First-principles data

formula; space group; case; theory; remark; result
Ba4Ti3O10; Fmm2; interstitial O; r²SCAN with HSE06 band edges; -; emission bandwidth at 300 K for hole capture by a center of charge -2 0.53 eV
ordered Hf0.5Ti0.5O2; P2/c, monoclinic; vacancy on the oxygen sublattice (VO), 4g (0.24, 0.08, 0.59); r²SCAN with HSE06 band edges; further charges may be stable; emission bandwidth at 300 K for hole capture by a center of charge +1 0.62 eV
Sc2TeO6; P42/mnm; interstitial Te; r²SCAN with HSE06 band edges; further charges may be stable; emission bandwidth at 300 K for hole capture by a center of charge +3 0.73 eV
ordered W0.5Mo0.5S2; P-6m2, hexagonal; rhenium substituting for molybdenum (ReMo); r²SCAN+rVV10 with HSE06 band edges; -; emission bandwidth at 300 K for hole capture by a center of charge 0 0.24 eV